{"formula": "Ba2Pt3AuGe4", "sg": "P-4m2", "xc": "r2SCAN", "width of the energy range where the principal components of Re ε differ in sign [eV]": 0.00, "average interband ε₂ between 800 and 2500 nm": 32}
{"formula": "IrNi8V2", "sg": "C2/m, monoclinic", "xc": "r2SCAN", "total magnetic moment per atom [Bohr magnetons per atom]": 0.00}